HSE06 gives YTiNb2Ge2 [P4mm] (on the lattice of YScNb2Ge2) a density of states within about 0.2 eV of the Fermi level of 0.637 states/eV per atom.